Within r2SCAN+rVV10, Sr₂GaNbO₆ [R3̄, #148] is found to have a calculated density of 5.92 g/cm3, an energy above the convex hull of competing phases of -46 meV atom⁻¹ and a cohesive energy of 6.13 eV/atom. Cs₃NaHBr₅ [P6₃/m, #176] was studied in r2SCAN+rVV10, where its atomic volume equals 33.0 Å³/atom. Ni₆SnSe₂ [I4̄m2, #119] was studied in r2SCAN+rVV10, for the best-conducting or the mean polarisation (remark: above a zero of ε1 at 3.40 eV that is too damped to count), where its lowest plasmon energy for the electric field along the most conductive direction or averaged over directions equals 18.12 eV. calcium perrhenate (CaRe₂O₈) [P4/nnc, #126] was studied in HSE06, where its calculated smallest valence-to-conduction band separation at the same k-point equals 5.61 eV. TlPbSCl [Cmcm, #63] was studied in r²SCAN, where its ε_inf equals 8.36. K₈HfTi₃O₁₂ [Amm2, #38] was studied in r²SCAN, where its E_form equals -2.67 eV/atom. Within r²SCAN, silicon pyrophosphate (SiP₂O₇) [P2₁/c, #14] is found to have a calculated density of 3.56 g/cm3, an energy above the convex hull of competing phases of 63 meV atom⁻¹ and a cohesive energy of 5.58 eV/atom. In experiments on it, the density is 3.046 g/cm³ (AIII, monoclinic, single crystal, X-ray density, X-ray diffraction). aluminum antimonate (AlSbO₄) [P2/c, #13] was studied in HSE06, where its atomic volume equals 9.9 Å³/atom. Within r2SCAN+rVV10, Li₂Si₆O₁₃ [Cc, #9] is found to have a calculated bandgap of 5.88 eV. Within r2SCAN+U, chromium antimonate (CrSbO₄) [Cmmm, #65] is found to have a net spin moment of 0.00 μ_B/atom. PdSbPo [P2₁3, #198] was studied in r2SCAN+rVV10, where its calculated density equals 9.72 g/cm3, its energy above the convex hull of competing phases equals 7 meV atom⁻¹, its cohesive energy equals 3.53 eV/atom and its electronic DOS g(EF) equals 0.41 per eV per atom. Li₂Ca₃Al₇ [R3̄m, #166] was studied in isotropic Eliashberg theory in PBEsol, where its isotropic Eliashberg Tc equals 0.0 K.